Computed values

Crystal, Space group, Functional, Result
tetragonal Ti-Ag-Al compound Ti5AgAl4, "P4/mmm, No. 123", r2SCAN meta-GGA, electric field gradient V_zz at Ag -7.32 ×10²¹ V/m²; asymmetry parameter of the electric field gradient at Ag 0.04
orthorhombic rubidium ditungstate, "Pbam, No. 55", r2SCAN meta-GGA, energy above hull (E_hull) 8 meV/atom; cohesive energy per atom 5.77 eV per atom; calculated density 6.40 g/cm3; ΔH_f (incl. SOC) -2.371 eV per atom
Ga2TiO5, Cmcm, r2SCAN meta-GGA, DOS effective mass m_d* of the conduction band 1.7 mₑ; conduction-band effective DOS at room temperature 5.6e+19 cm⁻³; energy difference between the first and second conduction bands 0.22 eV; m_h 1.5 mₑ; m_h* (DOS) 4.0 mₑ; effective density of states in the valence band at room temperature 2e+20 cm⁻³
monoclinic iron thorium sulfide FeTh2S5, "C2/c, No. 15", r2SCAN meta-GGA, electric field gradient V_zz at Fe 12.4 ×10²¹ V/m²; asymmetry parameter of the electric field gradient at Fe 0.98; electric field gradient V_zz at Th -15.1 ×10²¹ V/m²; asymmetry parameter of the electric field gradient at Th 0.90; magnitude of e²qQ/h at the Th site 1136 MHz; maximum thorium nuclear quadrupole resonance (NQR) frequency 305 MHz
cubic Sc-Hf-Ru-Rh compound ScHfRuRh, "F-43m, No. 216", r2SCAN meta-GGA, imaginary dielectric function ε_2 (interband only) at 3 eV 10; imaginary dielectric function ε_2 (interband only) at 5 eV 16
tetragonal lanthanum palladium sulfide LaPd4S2, "P42/mnm, No. 136", r2SCAN meta-GGA, real relative permittivity (n² − k²) at 633 nm 6.3; ε″(633 nm) 21
tetragonal cesium manganese phosphide CsMnP, "P4/nmm, No. 129", r2SCAN+rVV10, bulk modulus B_0 25 GPa
tetragonal V-Fe-Rh compound VFeRh2, "I4/mmm, No. 139", r2SCAN meta-GGA, imaginary dielectric function ε_2 (interband only) at 0.5 eV 47; imaginary dielectric function ε_2 (interband only) at 0.75 eV 50; imaginary dielectric function ε_2 (interband only) at 1 eV 39; imaginary dielectric function ε_2 (interband only) at 1.25 eV 50; imaginary dielectric function ε_2 (interband only) at 1.5 eV 51; imaginary dielectric function ε_2 (interband only) at 2 eV 39